DFT results

crystal & space group & functional & remark & net spin moment [μ_B/atom] \\
\hline
Ru$_{3}$Ba$_{15}$O$_{19}$ & Pmmm & DFT-r2SCAN & the magnetic order is undecided & 0.16 \\
Al$_{4}$CoBa & Pmma & DFT-r2SCAN & - & 0.00 \\
Sr7BePt8F48 & R-3 & r²SCAN0 & - & 0.00 \\
palladium monoselenide & P4$_{2}$/mbc & DFT-HSE06 & - & 0.00 \\
Zn4Be2As3N9 & Cmc21 & DFT-HSE06 & - & 0.00 \\
BeCa$_{2}$GeSiO$_{7}$ & P2$_{1}$ & r²SCAN+rVV10 & - & 0.00 \\
Co$_{2}$Mg$_{3}$ & P4$_{1}$32 & DFT-r2SCAN & - & 0.62 \\
V$_{2}$Er$_{2}$O$_{7}$ & Fd-3m & DFT-HSE06 & 4f moments left out & 0.18 \\
NbTlO$_{4}$ & P2$_{1}$2$_{1}$2 & DFT-r2SCAN & - & 0.00 \\
Ge$_{7}$Si$_{8}$SeS$_{32}$ & P2 & r²SCANh & - & 0.00 \\
Nb$_{4}$P$_{2}$S$_{21}$ & C2 & r²SCAN+rVV10 & - & 0.00 \\
CsLaNb2O7 & Pmc21 & DFT-r2SCAN & - & 0.00 \\
AlIn$_{3}$As$_{4}$ & P-43m & HSE06+D3 & - & 0.00 \\
Th$_{2}$La$_{3}$N$_{4}$H & Immm & DFT-r2SCAN & - & 0.00 \\
Hf$_{9}$Li$_{3}$N$_{11}$ & P2/m & DFT-r2SCAN & - & 0.00 \\
Pt$_{4}$Ge$_{3}$ & I-43d & DFT-r2SCAN & - & 0.00 \\
ScSb & P63/mmc & r²SCAN+rVV10 & - & 0.00 \\
Zn$_{4}$MgO$_{5}$ & I-4 & r²SCAN+rVV10 & - & 0.00 \\
Gd24Ga8O47 & Pm & DFT-r2SCAN & the magnetic order is undecided & 0.53 \\
rhombohedral AlBiO$_{3}$ & - & r²SCAN+rVV10 & - & 0.00 \\
Zn$_{5}$Si$_{28}$P$_{4}$ & P2/m & r²SCAN+rVV10 & - & 0.00 \\
NiAs-type manganese monoselenide & - & DFT-r2SCAN & - & 0.00 \\
Al$_{3}$C & R-3m & DFT-r2SCAN & - & 0.00 \\
NaTi7V7O24(SO4) & P1 & DFT-HSE06 & - & 0.23 \\